Simulation summary

| crystal | symmetry | system | functional | remark | result |
|---|---|---|---|---|---|
| polar orthorhombic (Pca21) Hf0.5Zr0.5O2 with La on 6.25% of the cation sites and compensating vacancies on 1.56% of the O sites | - | stress-free, one quasi-random Hf15Zr15La2O63 cell | r2SCAN+rVV10 | - | mean static permittivity (at fixed strain) 23.9; static permittivity along the long axis a (at fixed strain) 21.0; static permittivity along b (at fixed strain) 24.8; static permittivity along the polar axis c (at fixed strain) 25.7 |
| adsorbate-free W(110) | - | surface W atom (bonded to 10 W, and to O of the adsorbate; 0.1 Å above the adsorbate-free surface's top heavy atom; one of 2 alike) beside intact adsorbed MeCHO, θ = 0.88 nm⁻² | r2SCAN+rVV10 | - | shortest bond length W-W 2.70 Å; longest bond length W-W 3.19 Å; bond length W-O (to the adsorbate) 2.21 Å |
| amorphous Al2O3 with 7.2 F atoms/nm² | - | F atom (in a molecule with no bond to the surface; bonded to Cl; one of 2 alike) of intact adsorbed ClF3, θ = 0.90 nm⁻² | r2SCAN ΔSCF on r2SCAN+rVV10 geometries | not checked against measurements; one small patch, and a learned potential made the glass; the surface is metastable, as it has a lower form; partly dissociated, with a bond stretched by over 18%; a bond of the surface opens | initial-state part of the F 1s shift (relative to F bonded to Cl in gaseous ClF3, 1.71 Å from its heavy neighbour) 2.85 eV |
| substitutional Cu at the Al site of the Σ5 (310)[001] symmetric tilt grain boundary in CsCl-type RhAl | - | solute concentration at the boundary of 1 atom/0.84 nm² | DFT-PBEsol | not checked against measurements | Rice-Wang change in the work of separation per solute atom (negative if embrittling) (solute at its most stable site on either fracture surface) 0.54 eV |
| model SiOCH: methylated a-SiO2, 2.8 Si-CH3 nm⁻², 1.4 OH nm⁻² | - | WF6 adsorbed, 1.45 nm² supercell | rev-vdW-DF2//r2SCAN+rVV10 | not checked against measurements; one patch of a glass that a learned potential made; the slab may have a lower form | molecular adsorption energy (negative if bound) -0.38 eV |
| B in place of one Si atom 2.7 Å below the Si-terminated hexagonal MoSi2(10-11) surface | - | - | r2SCAN+rVV10 on rescaled rev-vdW-DF2 geometries | the same calculation in rev-vdW-DF2 missed its lab check on pure metals | substitution energy (B taken from gaseous BH3 minus 3/2 H2, Si returned to solid Si) 0.50 eV; segregation energy (from the like site 4.5 Å deep, negative if this site is favored) 0.00 eV |
| c-indium(III) oxide | - | indium-site hafnium, charge +1, on the In site with 6 O at 2.13 to 2.23 Å, atom: In with 6 O at 2.17 to 2.24 Å, 3.4 Å from the defect | DFT-r2SCAN | - | Bader charge of In (ground state) 1.94 e; change in the Bader charge of In (from the perfect crystal) 0.00 e |
| bare Cu(111) versus methylated amorphous SiO2 (a model of SiOCH), with 2.8 Si-CH3 and 1.4 OH per nm² | - | initial uptake of SiH2I2 after the inhibitor butanethiol (100 Pa; a full layer wherever it stays), precursor at 10 Pa | transition-state theory on optB88-vdW//r2SCAN+rVV10 (no better than guessing on published processes) | r2SCAN+rVV10 missed its lab check on sticking probabilities; first steps on ideal surfaces, not a film's selectivity; one patch of a glass that a learned potential made; the limits are for a further step that takes 1 s or no time; the slab may have a lower form; this approach missed its lab check on selectivity | lower limit of log10 of the uptake rate on Cu(111) over that on SiOCH (250 °C) -17.4; upper limit of log10 of the uptake rate on Cu(111) over that on SiOCH (250 °C) -14.6 |
| gas-phase electron-impact dissociative ionization e + CHClBrI → CHClI⁺ + Br + 2e | - | - | PBE0-D3(BJ)//ωB97X-D3(BJ) | - | thermochemical threshold energy at 0 K 10.48 eV |
| gas-phase ion-pair formation e⁻ + Ge(OH)(dmamp) → Ge(dmamp)⁺ + OH⁻ + e⁻ | - | dmamp: 1-dimethylamino-2-methyl-2-propoxo | B2GP-PLYP-D3(BJ)//ωB97X-D3(BJ) | not checked against measurements | thermochemical threshold energy at 0 K 7.79 eV |
| 180° DW on (11-20) in wurtzite-type CdSe | - | armchair IDB, ε11 = ε22 = +3% (3 = polar axis) | DFT-PBEsol | not checked against measurements | wall energy 81 mJ/m²; barrier for the whole wall to move one step 75.9 mJ/m²; change in polarization across the wall 90.6 μC/cm² |
| HfO2 | Pca21 | interstitial Co | r2SCAN with HSE06 band edges | a lower state may be missing; less sure for a partly filled d or f shell; the host's gap may be too narrow | transition level above valence band (0/-1) 4.92 eV; transition level below conduction band (0/-1) 1.16 eV |
| diamond cubic silicon | - | native silicon interstitial, charge +1, spin 1/2, about C3v symmetry, nucleus: Si with 5 Si at 2.35 to 2.52 Å, 2.52 Å from the atom with the most spin, mean of 3 alike | DD-PBE0 on HSE06 geometries | this charge is never the stable one | net spin on the atom (in its Voronoi cell) 0.032 electrons |
| Al3Sc | Pm-3m | free-standing 0.61 nm thick (100) film, 3 atomic layers, both faces Al-terminated | RPBE on rescaled r2SCAN geometries | - | density of states at the Fermi level 0.679 states/(eV atom) |
| HfO2 in the tetragonal P42/nmc structure with La replacing 18.8% of the cations, charge-balanced by vacancies on 4.69% of the O sites | - | zero external stress, random alloy modelled by one Hf26La6O61 SQS | DFT-r2SCAN | not checked against measurements; the tetragonal cell is distorted, and is tetragonal only on average | shortest edge of the pseudocubic cell 5.176 Å; middle edge of the pseudocubic cell 5.193 Å; longest edge of the pseudocubic cell 5.245 Å |
| T-phase (P42/nmc) ZrO2 (001) film with 6 layers of metal ions and vacuum on both sides | - | indices for (a, b, c) = (3.6, 3.6, 5.2) Å, substitutional NH on O sites, 1 per 26 Å² on each side | r2SCAN+rVV10 | not checked against measurements; sensitive to the arrangement of H; the k-mesh can miss a band edge | electron affinity (from the bulk band edge, mean of both faces) 2.55 eV |